Computed values

When a slab model of the cubic HfO₂ (111) surface (Fm-3m, free-standing, 5 cation layers) (surface loading of 2 H₂O for every 44 Å² of each face) is calculated with LDA on r2SCAN+rVV10 geometries (remark: not checked against measurements; the film left that phase as it relaxed, and what it became depends on the search), the slab energy in excess of the bulk crystal and free H₂O at 0 K, divided by the total area of both surfaces is 0.090 J/m2 and the energy with respect to the bulk monoclinic (P21/c) phase and isolated H₂O at 0 K is 190.7 meV per cation.

We ran rev-vdW-DF2 with spin-orbit coupling on a 5-layer stack of BN in Ab Ca Ab Ba Ac stacking (site letters run upward through the stack, cations lowercase and anions uppercase) (remark: not checked against measurements) and found that its vacuum-aligned VBM (upper-side vacuum as zero, at 0.98 of the Γ-to-K path) is -5.809 eV, its projected weight of the highest-energy valence band state on layer 1 from the bottom is 5 %, its projected weight of the highest-energy valence band state on layer 2 from the bottom is 93 %, its projected weight of the highest-energy valence band state on layer 3 from the bottom is 2 %, its projected weight of the highest-energy valence band state on layer 4 from the bottom is 0.00 % and its projected weight of the highest-energy valence band state on layer 5 from the bottom is 0.00 %.